Calculated properties

Compound  Symmetry  System  Theory  Remark  Isotropic hyperfine coupling constant a_iso for ¹¹⁵In [MHz]  Axial hyperfine parameter b for indium-115 (with A∥ = a + 2b) [MHz]
bixbyite In2O3  Ia-3  complex formed by In-site Zr and In-site Zn, charge +1, spin 1/2, on the In site with 6 O at a mean 2.19 Å and the In site with 6 O at a mean 2.19 Å, about C1 symmetry, nucleus: In with 6 O at 2.12 to 2.26 Å, 2.26 Å from the atom with the most spin  r2SCAN on HSE06 geometries  the isotropic part lacks core polarization  -60.8  -2.40